copper(I) vanadate (I-42m), temperature: 900, doping: 19 / r2SCAN meta-GGA / electron conductivity effective mass at 900 K and a carrier concentration of 10¹⁹ cm⁻³ 0.70 m_0 / N<sub>v</sub>*K* for 10¹⁹ electrons/cm³ at T = 900 K 0.9 / best-axis power factor S²σ at optimal electron doping at 900 K for a relaxation time of 10 fs 18.4 μW/(cm K²) / conductivity mass of holes (p = 10¹⁹ cm⁻³, T = 900 K) 5.84 m_0 / N<sub>v</sub>*K* for 10¹⁹ holes/cm³ at T = 900 K 0.90 / best-axis power factor S²σ at optimal hole doping at 900 K for a relaxation time of 10 fs 30.5 μW/(cm K²)